First-principles data

Q: What does MS-B86bl give for neutral antisite Cu on the Al sublattice in Pt2Cu2Al in R-3m (35-atom simulation cell)?
A: The density of electronic states g(E) within roughly 0.4 eV on either side of the Fermi level is 0.551 states/eV per atom.

Task: estimate the r²SCAN result for a neutral As monovacancy (site 1 of 2) in Ga6NP3As2 in P1 (relative to the pure elements, supercell of 24 atoms).
Answer: formation energy 2.46 eV

Task: estimate the HSE result for Ni at the Pt position in LaPt4Zn in F-43m (1 out of 16).
Answer: substitution energy 0.70 eV

Q: What does r²SCAN give for a neutral native Ru interstitial in LaRuSn in C2/m (36-atom simulation cell)?
A: The density of electronic states g(E) within roughly 0.4 eV on either side of the Fermi level is 0.541 states/eV per atom.

Task: estimate the GGA-PBEsol result for the (110) surface of Pt2Au in I4/mmm (4.0 Å film).
Answer: density of electronic states g(E) within roughly 0.2 eV on either side of the Fermi level 1.798 states/eV per atom

Q: What does GGA-PBEsol give for In8Ga in I4/mmm (remark: doubtful)?
A: The density of electronic states g(E) within roughly 0.4 eV on either side of the Fermi level is 0.399 states/eV per atom.

Q: What does HSE give for an Ag2TeS3(0 1 0) slab in Cc (17.0 Å thin film)?
A: The ⟨dNN⟩ is 2.420 Å, the z_max − z_min of the slab's atomic positions is 16.58 Å and the closest atom–atom distance is 2.333 Å.

Task: estimate the r²SCAN+D3(BJ) result for an In3GaAl2N6(1 0 0) slab in C2 (9.9 Å thin film).
Answer: ionization energy 5.35 eV